{"formula": "GaNaO2", "sg": "Pna2_1", "case": "Ga interstitial, in the growth that favours it most", "xc": "r²SCAN with HSE06 band edges", "remark": "further charges may be stable", "formation energy with Fermi level in mid gap [eV]": 1.07}
{"formula": "BiCLa2Y", "sg": "P4/mmm", "xc": "r²SCAN+rVV10", "lowest plasmon [eV]": 7.72}
{"formula": "O6SbSr3", "sg": "R-3", "xc": "HSE06", "computed band gap [eV]": 0.26}
{"formula": "Ba5O6Sr", "sg": "C2/m", "case": "Sr interstitial, in the growth that favours it most", "xc": "r²SCAN with HSE06 band edges", "remark": "further charges may be stable", "formation energy with Fermi level at valence band top (charge +2) [eV]": -2.43, "formation energy with Fermi level at valence band top (charge +1) [eV]": 1.04}